Calculated properties

crystal; system; method; remark; result
RuCp adsorbed on Ru(0001); -; r2SCAN+rVV10//rev-vdW-DF2; the same calculation in rev-vdW-DF2 missed its lab check; formation energy referenced to solid Ru and gas-phase CH4 and H2 5.45 eV
CFC(O)O adsorbed on Rh(211); -; optB88-vdW//rev-vdW-DF2; the same calculation in rev-vdW-DF2 missed its lab check; formation energy relative to H2O(g), CH4(g), HF(g) and H2(g) 3.14 eV
substitutional nitrogen impurity (N_O) in amorphous InGaZnO4; oxygen position formerly bound to gallium (1.92 Å) and zinc (1.94, 1.99, 2.06 Å), electron chemical potential at the CBM, atomic references ½N2 and ½O2; HISS; "a learned potential made the glass; not checked against measurements, and a related check on crystals missed; a single hole may be bound too weakly; one site in one model"; defect formation energy E^f[X^q] for q = 0 5.17 eV
CH2OH adsorbed on the Mo (110) facet; -; rev-vdW-DF2; this method missed its lab check; E_f [CH4(g)/H2O(g)/H2(g) reference] 0.48 eV
SiH3SiH2 on acac-precovered Ir(111) (1.9 acac/nm²); 1.61 nm² cell, acac: acetylacetonate; RPBE//rev-vdW-DF2; "the same calculation in rev-vdW-DF2 missed its lab check on clean surfaces; an adsorbed state may be short-lived; only a state on top of the layer, and a chemisorbed one may have been missed"; formation energy w.r.t. SiH4(g) + H2(g) 1.89 eV
Ti(C6H6) adsorbed on silicon-terminated C54-TiSi2(111) after deposition of 17.6 at./nm² of silicon; slab cell with a surface area of 1.82 nm²; r2SCAN+rVV10//rev-vdW-DF2; "the same calculation in rev-vdW-DF2 missed its lab check on clean surfaces; the surface itself rearranges; the layer rearranges into a lower form than its reference; an adsorbed state may be short-lived; the layer is metastable"; formation energy referenced to solid Ti and gas-phase CH4 and H2 4.77 eV
C_i near the SiO2/4H-SiC interface on the polar c-plane faces; 4.2 Å into the 4H-SiC from interface 1, the Si face, (0001), of 4H-SiC against SiO2, bonded to 1 C + 2 Si at charge +2, bonded to 1 C + 3 Si at charge -2, Fermi level at the VBM of 4H-SiC, against graphite; HISS; "one site in one model; its depth differs with its charge; not checked against measurements"; "E^f (q = -1) 9.14 eV; E^f (q = -2) 12.86 eV"